First-principles data

formula  symmetry  case  experiment  functional  remark  electron affinity χ [eV]
ordered InSe0.5S0.5  P6_3mc  two-dimensional crystal, layer number N = 1  -  PBEsol+D3(BJ)  doubtful  4.66
TiPdSi  F-43m  (110) surface, 10.3 Å film  -  HSE03  doubtful: the step to a band edge, which was taken from another method's bands, may not hold here  3.91
CdSb-type ZnSb(010) slab  -  11.7 Å thick  -  HSE06@PBE  -  3.92
ordered Ga0.4Al0.6As(11-20) slab  Cm  6.0 Å thick  -  SCAN  -  4.92
Mg3SSe2  P-3m1  (10-10) surface, 9.8 Å film  -  HSE06@PBE  -  3.36
CsI3(001) slab  Pnma  5.0 Å thick  -  r2SCAN meta-GGA  -  3.93
In2AlSb2As(11-20) slab  P3m1  4.4 Å thick  -  DFT (PBEsol)  -  3.70
β-GaS  P63/mmc  sheet, 1 layer  -  PBE+rVV10L  -  3.78
ordered InTe0.5Se0.5  Pmn2_1  two-dimensional crystal, layer number N = 1  -  r2SCAN+D3(BJ)  -  4.07
ordered Hf0.75Zr0.25S0.25Se1.75  Cm  two-dimensional crystal, layer number N = 1  -  PW91  -  5.16
beta-Si3N4(0001) slab  -  7.3 Å thick  Si3N4 (amorphous): electron affinity = 2 eV  DFT-LDA  -  4.19
GaAl2P2As(010) slab  Imm2  7.8 Å thick  -  r2SCAN+D3(BJ)  -  4.18
SnSi5(100) slab  I-4m2  hydrogen-terminated film, 5.9 Å thick  -  DFT (PBEsol)  -  3.57
ordered Ga0.25Al0.75As0.75Sb0.25(010) slab  Cm  6.1 Å thick  -  PBE+D3(BJ)  -  5.03
HfZrSe4  C2/m  sheet, 3 layers  -  DFT (PBEsol)  -  5.25
CdZrN2  R-3m  (10-10) surface, 3.8 Å film  -  DFT (PBEsol)  -  4.34